Ba₂MgAu (space group #38) by DFT-r2SCAN → nearest-neighbour Mg–Au distance 2.78 Å, nearest-neighbour Ba–Mg distance 3.54 Å, nearest-neighbour Ba–Au distance 3.55 Å
NaHgBi (space group #216) by r2SCAN+rVV10 → nearest-neighbour Hg–Bi distance 3.06 Å, nearest-neighbour Na–Bi distance 3.06 Å
K₂MnW₃O₁₂ (space group #166) by r2SCAN+U shifted to the HSE06 gap → refractive index in the long-wavelength limit 2.21, electronic dielectric constant 4.90, refractive index n (λ = 589 nm) 2.34, birefringence Δn at long wavelengths 0.143, birefringence Δn at 589 nm 0.172, Abbe value 12
Ba₂Pd₃AuBi₄ (space group #115) by r2SCAN+rVV10 → density of states at the Fermi energy including spin-orbit interaction 0.43 per eV per atom
MgTaMn₄ (space group #216) by DFT-r2SCAN → lightness in the CIE L*a*b* color space 83, color coordinate a* 0.00, CIELAB b* 5, metric chroma C*_ab 5
Ti2NbFe (space group P4/mmm) by DFT-r2SCAN (remark: metallic, and in good metals electrons carry most of the heat) → bulk-to-shear modulus ratio 2.55, longitudinal elastic wave velocity (v_l) 5.62 km s⁻¹, transverse sound velocity 2.85 km s⁻¹, mean sound speed 3.20 km s⁻¹, θ_Debye 383 K, lower limit of lattice thermal conductivity 1.0 W/m·K
La8Co3Pt (space group P1) by DFT-r2SCAN (remark: metallic, and in good metals electrons carry most of the heat) → bulk-to-shear modulus ratio 2.76, longitudinal elastic wave velocity (v_l) 2.63 km s⁻¹, transverse sound velocity 1.30 km s⁻¹, mean sound speed 1.46 km s⁻¹, θ_Debye 142 K, lower limit of lattice thermal conductivity 0.31 W/m·K
Mg₂Ag₅Ga₂ (space group #15) by DFT-r2SCAN → atomic volume 17.9 Å³ per atom
Sr₂Au₂Al (space group #43) by DFT-r2SCAN → occupation n_5d per Au atom 9.8, occupied Au 5d band center relative to the Fermi level -5.03 eV, occupation n_3p per Al atom 3.0, occupied Al 3p band center relative to the Fermi level -2.54 eV
ordered PbZr₀.₇₅Ti₀.₂₅O₃ (space group #107) by DFT-r2SCAN → occupation n_6s per Pb atom 1.8, Pb 6s-band center vs. VBM (occupied states) -5.70 eV, occupation n_6p per Pb atom 0.9, Pb 6p-band center vs. VBM (occupied states) -3.07 eV, occupation n_4d per Zr atom 1.8, Zr 4d-band center vs. VBM (occupied states) -3.38 eV
C₆H₇AuN₄ (space group #2) by r2SCAN+rVV10 shifted to the HSE06 gap → direct absorption edge (α = 1 μm⁻¹) 4.76 eV, calculated blueshift of the absorption onset from the bandgap 0.05 eV, direct absorption edge (α = 10 μm⁻¹) 4.93 eV, direct contribution to the absorption coefficient at 589 nm 0.00 per μm, ideal solar cell efficiency η (thickness L = 0.5 μm, direct absorption) 0.0 %
Na3Ca2YbBiSb2 (space group Amm2) by r2SCAN+rVV10 → energy above the ground-state hull 28 meV atom⁻¹, energy of cohesion 2.91 eV atom⁻¹, calculated density 4.99 g/cm^3, formation energy with SOC -0.870 eV atom⁻¹
Si (space group #11) by DFT-r2SCAN → electron effective mass m_n* (density of states) 1.8 m0, effective density of states for electrons at T = 300 K 6.1e+19 per cm³, ΔE to next CB 0.08 eV, m_h 0.59 m0, effective hole mass for density of states calculations 0.98 m0, 300 K effective density of valence-band states N_V 2.4e+19 per cm³; vs lab value: Si (Fd-3m): hole mass = 0.5 m_e (single effective mass)
MgAg3Zn (space group C2/c) by DFT-r2SCAN → ħω_p 7.86 eV, rms electron group velocity at E_F 12.4 ×10⁵ m/s, λ × ρ_0 10.2 ×10⁻¹⁶ Ω m², lowest plasma frequency ω_p 6.91 eV, highest plasma frequency ω_p in any direction 8.59 eV, product of bulk resistivity and mean free path (ρ_0λ) along the optimal axis 8.80 ×10⁻¹⁶ Ω m²
CaPdZnAl (space group #160) by DFT-r2SCAN → shear modulus G 29.9 GPa, modulus of elasticity 77.0 GPa, Poisson ratio (ν) 0.29, calculated density 4.73 g/cm^3, bulk modulus of elasticity 54.8 GPa, universal anisotropy index A^U 2.0
Ca₂Pd₄Ga₃Sn (space group #115) by DFT-r2SCAN → ħω_p 4.77 eV, rms electron group velocity at E_F 6.08 ×10⁵ m/s, λ × ρ_0 14.0 ×10⁻¹⁶ Ω m², lowest plasma frequency ω_p 3.88 eV, highest plasma frequency ω_p in any direction 5.16 eV, product of bulk resistivity and mean free path (ρ_0λ) along the optimal axis 11.6 ×10⁻¹⁶ Ω m²
Rb₂CrTe₃O₁₂ (space group #166) by DFT-r2SCAN → ab-plane hole mass 5.7 m0, hole effective mass along c 3.7 m0
α-BaZn₂As₂ (space group #62) by DFT-r2SCAN → occupation n_5p per Ba atom 6.0, Ba 5p-band center vs. VBM (occupied states) -13.90 eV, occupation n_3d per Zn atom 10, Zn 3d-band center vs. VBM (occupied states) -7.52 eV, occupation n_4s per As atom 1.8, As 4s-band center vs. VBM (occupied states) -10.92 eV
Hf₃TaN (space group #31) by DFT-r2SCAN → calculated E_gap 0.00 eV
ordered Cs₀.₅Rb₀.₅BF₄ (space group #166) by DFT-r2SCAN → size of the Rb NMR quadrupolar coupling C_Q 12.0 MHz, highest ν_NQR(Rb) 5.98 MHz, electric field gradient (EFG) V_zz at boron nuclei -0.047 ×10²¹ V/m², boron electric field gradient (EFG) asymmetry parameter 0.00, size of the B NMR quadrupolar coupling C_Q 0.047 MHz, highest ν_NQR(B) 0.023 MHz
Sr₂PdAl (space group #160) by r2SCAN+rVV10 (remark: metallic, and in good metals electrons carry most of the heat) → Wiedemann–Franz estimate of the electron thermal conductivity in r2SCAN at 300 K 26 W/m·K, bulk-to-shear modulus ratio 3.02, longitudinal elastic wave velocity (v_l) 3.02 km s⁻¹, transverse sound velocity 1.45 km s⁻¹, mean sound speed 1.63 km s⁻¹, θ_Debye 150 K, lower limit of lattice thermal conductivity 0.32 W/m·K
Y₆GaSe₂S₃ (space group #12) by DFT-r2SCAN → average net Bader charge per Y atom 1.72 e, average net Bader charge per Ga atom -2.20 e, average net Bader charge per Se atom -1.56 e, average net Bader charge per S atom -1.66 e
Ag₃PO₄ (space group #121) by DFT-r2SCAN → electron effective mass in the ab plane 0.39 m0, electron effective mass along c 0.44 m0
U₂(C₂O₄)F₆·2H₂O (space group #15) by r2SCAN+U → shear modulus G 29.2 GPa, modulus of elasticity 74.1 GPa, Poisson ratio (ν) 0.27, calculated density 5.25 g/cm^3, bulk modulus of elasticity 42.3 GPa, universal anisotropy index A^U 2.7